Computed values

Calculations on CaSbO3 [R-3] (+1.5% [11-20]/[0001] shear strain) with PBE0 yield an onset of strong absorption (10 per μm) of 3.847 eV, a reflectance at 589 nm of 13.79 %, a refractive index at 589 nm of 2.182, an extinction coefficient at 589 nm of 0.000, a refractive index at 193 nm of 2.410 and an extinction coefficient at 193 nm of 0.636. With DFT-HSE06, we obtain for InScB2N4 [P3m1] an onset of strong absorption (10 per μm) of 4.103 eV, a reflectance at 589 nm of 18.23 %, a refractive index at 589 nm of 2.490, an extinction coefficient at 589 nm of 0.000, a refractive index at 193 nm of 2.555 and an extinction coefficient at 193 nm of 0.949. Calculations on LuIn3C3 [P6_3/mmc] with PET-OMat-S (machine-learned potential) yield a lowest optical phonon at the zone centre (negative if imaginary) of 36.96 cm⁻¹. Calculations on CO2 phase III ((010) plane strained biaxially by +1.5%) with DD-RSH-CAM yield a calculated band gap of 12.46 eV. Calculations on Sc2S2Te [P-3m1] with PET-OMat-S (machine-learned potential) yield a formation energy of -1.58 eV/atom. Calculations on C5H3I2N [Fmm2] (-0.75% uniaxial strain along [100]) with HSE06+D3 yield a calculated smallest direct gap of 4.522 eV, an energy relative to the unstrained cell of 0.082 meV/atom and a uniaxial stress, positive in tension of -0.089 GPa. With DFT-r2SCAN, we obtain for Na2O [P-3m1] an energy relative to the R-3m structure of 71.98 meV/atom. Calculations on Zr2PdMn3Al2 [P3m1] with r2SCAN+rVV10 yield a density of states within about 0.2 eV of the Fermi level of 0.451 states/eV per atom, a spin polarisation near the Fermi level of -30.88 % and a largest spin moment on one atom of 3.878 μB. With DFT-r2SCAN, we obtain for Ta2Mo4C3 [C2/m] (-2.4% (001) biaxial strain, out-of-plane dimension fixed) a mean distance to the nearest neighbour of 2.103 Å, a shortest distance from C to its first shell of neighbours of 2.087 Å and a longest distance from C to its first shell of neighbours of 2.139 Å. Calculations on Hf2Cu2PbSiAs2 [P-4m2] with AM05 yield a formation energy of -0.34 eV/atom. Calculations on BaSrAgBi [F-43m] ((111) plane strained biaxially by -1%) with AM05 yield a volume of 33.7 Å³/atom. With DFT (LDA), we obtain for C10H8Cl2F2N2Pt [P-1] (pressurized to 1 GPa) an electron effective mass of 1.97 m_e.